Simulation summary

C12H12CuN2O8 (space group P-1) / r2SCAN+rVV10 / unsigned quadrupole coupling constant (QCC) of Cu 80.4 MHz / maximum copper nuclear quadrupole resonance (NQR) frequency 40.5 MHz
Zn3CuK4F12 (space group I4/mmm) / r2SCAN+U / unsigned quadrupole coupling constant (QCC) of Cu 161 MHz / maximum copper nuclear quadrupole resonance (NQR) frequency 80.7 MHz
C18H15BrF3NO (space group P1) / r2SCAN+rVV10 / unsigned quadrupole coupling constant (QCC) of N 3.46 MHz / maximum nitrogen nuclear quadrupole resonance (NQR) frequency 2.91 MHz / EFG tensor eigenvalue V_zz for Br 72.0 ×10²¹ V/m² / quadrupole asymmetry parameter for bromine 0.09 / unsigned quadrupole coupling constant (QCC) of Br 537 MHz / maximum bromine nuclear quadrupole resonance (NQR) frequency 269 MHz
K3RbCs2Br6 (space group C2/m) / r2SCAN+rVV10 / unsigned quadrupole coupling constant (QCC) of Rb 5.32 MHz / maximum rubidium nuclear quadrupole resonance (NQR) frequency 2.76 MHz
Ba3Zn3Bi (space group P63/m) / DFT-r2SCAN / unsigned quadrupole coupling constant (QCC) of Bi 401 MHz / maximum bismuth nuclear quadrupole resonance (NQR) frequency 66.8 MHz
Nb2HfSi2 (space group P4/mbm) / DFT-r2SCAN / unsigned quadrupole coupling constant (QCC) of Nb 14.4 MHz / maximum niobium nuclear quadrupole resonance (NQR) frequency 2.24 MHz / EFG tensor eigenvalue V_zz for Si -1.37 ×10²¹ V/m² / quadrupole asymmetry parameter for silicon 0.82
SrCaCdBr6 (space group P-31c) / r2SCAN+rVV10 / unsigned quadrupole coupling constant (QCC) of Br 102 MHz / maximum bromine nuclear quadrupole resonance (NQR) frequency 58.3 MHz
MgAgRbS2 (space group Cmme) / r2SCAN+rVV10 / unsigned quadrupole coupling constant (QCC) of S 8.40 MHz / maximum sulfur nuclear quadrupole resonance (NQR) frequency 4.29 MHz
Ba2PdAs2O8 (space group C2/m) / DFT-r2SCAN / unsigned quadrupole coupling constant (QCC) of As 40.3 MHz / maximum arsenic nuclear quadrupole resonance (NQR) frequency 22.7 MHz
C8H19ClGaN (space group P-1) / r2SCAN+rVV10 / unsigned quadrupole coupling constant (QCC) of Ga 59.1 MHz / maximum gallium nuclear quadrupole resonance (NQR) frequency 29.8 MHz / EFG tensor eigenvalue V_zz for Cl 14.7 ×10²¹ V/m² / quadrupole asymmetry parameter for chlorine 0.01 / unsigned quadrupole coupling constant (QCC) of Cl 29.0 MHz / maximum chlorine nuclear quadrupole resonance (NQR) frequency 14.5 MHz
NiK2O2 (space group I4/mmm) / r2SCAN+U / unsigned quadrupole coupling constant (QCC) of Ni 2.95 MHz / maximum nickel nuclear quadrupole resonance (NQR) frequency 1.48 MHz / EFG tensor eigenvalue V_zz for O -0.172 ×10²¹ V/m² / quadrupole asymmetry parameter for oxygen 0.00 / unsigned quadrupole coupling constant (QCC) of O 0.107 MHz / maximum oxygen nuclear quadrupole resonance (NQR) frequency 0.032 MHz
Pt6PdMg2 (space group P4_2/mnm) / DFT-r2SCAN / unsigned quadrupole coupling constant (QCC) of Pd 86.1 MHz / maximum palladium nuclear quadrupole resonance (NQR) frequency 23.2 MHz